Within optB88-vdW//rev-vdW-DF2, N2 on Mo(110) with 4.5 preadsorbed N(CH3)2 per nm² (slab area 1.12 × 10⁻¹⁴ cm² per cell) (remark: the same calculation in rev-vdW-DF2 missed its lab check on clean surfaces) is found to have a binding energy to the surface (negative if bound) of -1.13 eV and a shift in adsorption energy vs. the clean surface (positive if weaker) of 0.37 eV.

Within TASK on r²SCAN geometries, AlP (space group F-43m) doped with Cd to 1.5×10²¹ cm⁻³ (6.25% substitution of Al) (without spin-orbit coupling, periodic arrangement of neutral dopant atoms, undoped bulk r2SCAN cell dimensions) (remark: not checked against measurements) is found to have a calculated host Eg without dopants of 2.491 eV.

the aqueous cleavage of the Si-N bond of SiF3-N(SiH3)2 (a cluster model of silicon nitride) by acid hydrolysis with H3O⁺ (1 further explicit water, etchant at 1 mol/L, associative path) was studied in ωB97M-V/C-PCM//B3LYP-D4 (remark: this method missed its lab check; with so few waters the separated reactants lie too high, so the etchant seems too reactive), where its Gibbs free energy of association of the separated reactants into the reactant complex at 25 °C equals 42.9 kJ mol⁻¹, its first transition-state free energy referenced to the reactants at infinite separation (silicon–oxygen bond formation, 25 °C) equals 101.6 kJ mol⁻¹, its G_rel of the 1st intermediate (adduct, T = 25 °C, referenced to separated reactants) equals 87.5 kJ mol⁻¹, its relative Gibbs energy of TS2 (hydrogen transfer, 25 °C, separated reactants as zero) equals 93.5 kJ mol⁻¹, its Gibbs free energy change from the separated reactants to the second intermediate, an adduct, at 25 °C equals 31.1 kJ mol⁻¹ and its ΔG(isolated reactants → TS3) at 25 °C with Si-N bond breaking and H transfer in TS3 equals 58.6 kJ mol⁻¹.

Within r²SCAN on r²SCAN+rVV10 geometries, a surface Al atom (bonded to 3 N, and to N of the adsorbate; 0.1 Å above the adsorbate-free surface's top heavy atom; one of 3 alike) beside reacted ZrCp(NMe2)3 (split into C9H17N2Zr (on Al and N) and C2H6N (on Al)) on clean AlN(10-10) slab (surface coverage 0.59 nm⁻²) (remark: other products may be lower) is found to have a Bader atomic charge q(Al) in the electronic ground state of 2.39 e, a Bader charge on core-ionised Al, counting the hole's positive charge of 2.66 e and a range (max − min) of Al 2p3/2 shifts over like atoms in the initial-state approximation of 0.39 eV.

Within RPBE//r²SCAN+rVV10, the etch step (*O)3SiCl + HCl(g) → (*O)2SiCl2 + *OH (HCl breaking the Si-O back bond) on α-cristobalite SiO2(101) with 4.9 Cl per nm² (1.63 nm² cell) (remark: not checked against measurements) is found to have a reactant adsorption energy (negative if bound) of 0.22 eV, an energy of the product state with respect to the non-interacting reactants of 1.37 eV and an energy of reaction from isolated reactants to product at the most favorable site sampled of 0.73 eV.

Within HSE06 ΔSCF on r²SCAN geometries, an O atom (of a hydroxyl; neighbours Ga at 1.90 Å (which has 3 O), Ga at 1.94 Å (5 O); H at 0.973 Å; 0.97 Å from the defect) at interstitial H (charge -1; as a hydroxyl; nearest metals Ga at 2.5 Å, Ga at 2.6 Å, In at 2.8 Å, In at 3.0 Å and In at 3.1 Å) in indium gallium oxide (amorphous, 1 In per 2 Ga) (remark: a learned potential made the glass; metals trap two of the electrons, and in HSE06 such forms are almost never as stable as charge +1; includes a lasting rearrangement of the glass; without the cell's charged background, about 0.2 eV higher per unit of positive charge) is found to have an O 1s XPS binding energy shift vs. the mean over O atoms in the defect-free film of 1.16 eV.

Within ωB97M-V/C-PCM//B3LYP-D4, the breaking of the Si-O bond in a cluster model of SiO2, Si(OH)2F-OSiH3, on reaction with H3PO4 in the aqueous phase (associative attack at 1 molar etchant, with 6 more water molecules included explicitly) (remark: this method missed its lab check) is found to have a Gibbs free energy barrier at 25 °C (largest rise from the reactants or any preceding minimum) of 71.7 kJ mol⁻¹ and a log10 of the reaction rate per bond in 1/s from the Eyring equation at 25 °C with 1 M etchant of 0.2.

polar orthorhombic (Pca21) HfO2 with N on 3.12% of the anion sites and compensating vacancies on 1.56% of the O sites ((111) film, in-plane strain -2% (biaxial), Hf32O61N2 cell, uniform P → −P path via the tetragonal structure) was studied in r2SCAN (remark: the same calculation in r2SCAN+rVV10 missed its lab check; the tetragonal structure is distorted; real films switch at far lower fields), where its intrinsic Ec from the steepest slope of the path (forward) equals 13.5 MV/cm and its Ec,int from the path's maximum slope, backward direction equals 8.8 MV/cm.